According to HSE06 hybrid DFT, the V_Ge–V_Ge pair in diamond-cubic Ge (at the measured lattice, charge -1, spin 1/2, about Cs symmetry, nucleus: Ge with 4 Ge at 2.45 to 2.50 Å, 2.5 Å from the atom with the most spin, mean of 2 alike, the lower in isotropic coupling's size of 2 such) (remark: this charge is never the stable one; may be spin-contaminated; the isotropic part lacks core polarization) has a principal ⁷³Ge hyperfine value (smallest in size) of -8.18 MHz, a principal ⁷³Ge hyperfine value (middle in size) of -8.99 MHz and a principal ⁷³Ge hyperfine value (largest in size) of -15.9 MHz.
According to HSE06 hybrid DFT, the P_Ge–V_Si pair in zincblende SiGe (an ordered alloy, charge 0, spin 1/2, about Cs symmetry, nucleus: Ge with 4 Si at 2.40 to 2.41 Å, 3.99 Å from the atom with the most spin, mean of 2 alike) (remark: the isotropic part lacks core polarization) has a principal ⁷³Ge hyperfine value (smallest in size) of -8.60 MHz, a principal ⁷³Ge hyperfine value (middle in size) of -8.96 MHz and a principal ⁷³Ge hyperfine value (largest in size) of -15.6 MHz.
According to HSE06 hybrid DFT, the V_Ge–V_O pair in tetragonal GeO₂ (charge -1, spin 1/2, about Cs symmetry, nucleus: Ge with 6 O at 1.87 to 1.95 Å, 3.36 Å from the atom with the most spin) (remark: the isotropic part lacks core polarization) has a principal ⁷³Ge hyperfine value (smallest in size) of 0.47 MHz, a principal ⁷³Ge hyperfine value (middle in size) of 0.65 MHz and a principal ⁷³Ge hyperfine value (largest in size) of 0.66 MHz.